Q: What does DFT (PBEsol) give for Ge5Si3 (Cm) (+3% biaxial strain in the (001) plane, other dimensions held)?
A: The strain energy is 21.61 meV/atom and the average in-plane stress (σxx + σyy)/2 (tensile > 0) is 4.953 GPa.

Q: What does PET-OMat-S+D3(BJ) (machine-learned potential) give for a two-dimensional (2D) nanosheet of GaInSe₂ (+1% uniaxial strain along the shortest lattice vector)?
A: The strain energy is 0.530 meV/atom and the σ2D (uniaxial, tensile positive) is 0.520 N/m.

Q: What does SevenNet-0 (machine-learned potential) give for WO3 (P4/nmm) (-3% biaxial strain in the (001) plane)?
A: The strain energy is 37.03 meV/atom and the average in-plane stress (σxx + σyy)/2 (tensile > 0) is -13.22 GPa.

Task: estimate the PET-OMAD-S+D3(BJ) (machine-learned potential) result for monoclinic GeSi₂N₄ (Pm, #6) (uniaxial ε_[001] = -3%, ε⊥ = 0).
Answer: strain energy 10.62 meV/atom and uniaxial stress (+ tensile, − compressive) -10.23 GPa

Q: What does CHGNet 0.3.0 (machine-learned potential) give for monoclinic Ti₆CN₅ (P2/m, #10) ((001) biaxial strain, ε = +0.8%)?
A: The strain energy is 1.111 meV/atom and the average in-plane stress (σxx + σyy)/2 (tensile > 0) is 2.294 GPa.

Task: estimate the DFT (r2SCAN) result for rhombohedral VCu₃SeS₃ (R3m, #160) ((0001) biaxial strain, ε = +2.25%).
Answer: strain energy 4.302 meV/atom and average in-plane stress (σxx + σyy)/2 (tensile > 0) 1.623 GPa

Task: estimate the PET-OMat-S (machine-learned potential) result for Ti2IrNiSi2 (P21/m) (+0.75% uniaxial strain along [001]).
Answer: strain energy 0.491 meV/atom and uniaxial stress (+ tensile, − compressive) 1.550 GPa

Task: estimate the rigid-ion Morse (force field) result for tetragonal TiSnBa₂O₆ (P4/mmm, #123) (under uniaxial strain of +2% in the [100] direction).
Answer: strain energy 2.790 meV/atom and uniaxial stress (+ tensile, − compressive) 3.259 GPa

Q: What does rigid-ion Morse (force field) give for MgZn4O5 (R3m) (+0.5% biaxial strain in the (0001) plane)?
A: The strain energy is 0.454 meV/atom and the average in-plane stress (σxx + σyy)/2 (tensile > 0) is 1.225 GPa.

Q: What does DFT (r2SCAN) give for rhombohedral Al₂InSc₂N₅ (R-3m, #166) (under uniaxial strain of +2% in the [0001] direction)?
A: The strain energy is 6.062 meV/atom and the uniaxial stress (+ tensile, − compressive) is 9.386 GPa.

Q: What does DFT (r2SCAN) give for hexagonal NbV₂N₃ (P-6, #174) (+2.25% biaxial strain in (0001), no Poisson relaxation)?
A: The strain energy is 22.17 meV/atom and the average in-plane stress (σxx + σyy)/2 (tensile > 0) is 15.31 GPa.

Task: estimate the PET-OMAD-S (machine-learned potential) result for trigonal Mo₅HfCN₅ (P3m1, #156) ((11-20) biaxial strain, ε = -1.5%).
Answer: strain energy 8.769 meV/atom and average in-plane stress (σxx + σyy)/2 (tensile > 0) -9.427 GPa